First-principles data

Calculations on Sr3Pd3Ga (space group C2/m) with r2SCAN meta-GGA yield a volume of 25.6 Å³ per atom. Calculations on Rb2FeBr4 (space group P-1) with r2SCAN+U+rVV10 yield a volume of 34.6 Å³ per atom. With r2SCAN+rVV10, we obtain for triclinic C18H20B2F6MnN12Sb (space group P-1, #2) a volume of 9.9 Å³ per atom. With r2SCAN meta-GGA, we obtain for RbLiHfS3 (space group Cmcm) a volume of 22.8 Å³ per atom. With r2SCAN meta-GGA, we obtain for monoclinic praseodymium osmium oxide (Pr3Os2O10) (space group C2/m, #12) a volume of 12.9 Å³ per atom. Calculations on monoclinic calcium palladium antimonide (Ca2PdSb) (space group P21/m, #11) with r2SCAN+rVV10 yield a volume of 26.4 Å³ per atom. Calculations on tetragonal iridium zinc germanide (IrZnGe) (space group P4/nmm, #129) with r2SCAN meta-GGA yield a volume of 15.9 Å³ per atom. Calculations on orthorhombic HfRb2SeS2 (space group Cmcm, #63) with r2SCAN+rVV10 yield a volume of 30.8 Å³ per atom. With r2SCAN meta-GGA, we obtain for CaZnNp2O8 (space group Cmmm) a volume of 13.4 Å³ per atom. Calculations on Ce5C6Br3 (space group C2/m) with r2SCAN meta-GGA yield a volume of 21.5 Å³ per atom. With r2SCAN meta-GGA, we obtain for LaPd5Sn2 (space group Immm) a volume of 19.8 Å³ per atom. With r2SCAN+rVV10, we obtain for cubic cesium lithium actinium chloride (Cs2LiAcCl6) (space group Fm-3m, #225) a volume of 31.2 Å³ per atom.